Crystal  Space group  Case  Functional  Remark  Result
bare (0001) face of ruthenium  -  reaction RuO4 → RuO3* + O* at a full inhibitor layer of hexanethiol (bound by HexSH → C6H13S* + ½ H2; 5.7 per nm²), less one molecule per cell,, A = 1.57 nm² per cell  r2SCAN+rVV10  an unconfirmed saddle  Bader charge of the reacting O atom at the transition state -0.90 e
bare Ru(0001) versus methylated amorphous SiO₂ (a model of SiOCH), with 2.8 Si-CH₃ and 1.4 OH per nm²  -  initial uptake of bis(ethylcyclopentadienyl)ruthenium after the inhibitor hexafluoroacetylacetone (enol) (100 Pa; a layer with a one-molecule gap in each cell wherever it stays), at 10 Pa precursor  transition-state theory on optB88-vdW//r2SCAN+rVV10 (no better than guessing on published processes)  r2SCAN+rVV10 missed its lab check on sticking probabilities; first steps on ideal surfaces, not a film's selectivity; one patch of a glass that a learned potential made; the slab may have a lower form; this approach missed its lab check on selectivity; uptake on Ru(0001) may be too high; uptake on SiOCH may be too high  log10 of the uptake rate on Ru(0001) over that on SiOCH (250 °C) 14.7; log10 of the uptake rate on Ru(0001) over that on SiOCH (350 °C) 12.4
H/Si(111)  -  reaction Si2H6(g) + H* → Si2H5* + H2(g) (exchange with a surface group; the molecule's Si atom gives one of its own H atoms to the leaving group, and takes the surface's) at a surface Si atom, in-plane supercell area of 1.15 nm²  r2SCAN+rVV10  -  change in the cell's outward dipole (at the transition state, from the surface before the step) 0.06 e Å; change in the cell's outward dipole (after the step, with any gaseous product gone, from the surface before the step) 0.00 e Å
alpha-quartz silica  P3₂21, trigonal  fluorine-for-oxygen substitution complexed with a fluorine-for-oxygen substitution (F_O–F_O), most stable geometry for each charge state  HSE  it may have changed its form; not checked against measurements  change in formation energy at +2% biaxial strain in the (001) plane (charge 0) -55 meV